Calculated properties

beta-silicon nitride, pair made of a C atom occupying a Si lattice site and a P atom occupying a Si lattice site, charge 0, spin 1/2, about C1 symmetry, nucleus: N with 1 P at 1.54 Å and 1 Si at 1.66 Å, 2.51 Å from the atom with the most spin by hybrid DFT (HSE06) => ¹⁴N principal hyperfine coupling constant (smallest in magnitude) 13.7 MHz, ¹⁴N principal hyperfine coupling constant (middle by magnitude) 13.7 MHz, largest-magnitude principal value of the ¹⁴N hyperfine tensor 17.1 MHz, core spin-polarisation contribution to the ¹⁴N Fermi contact term -0.61 MHz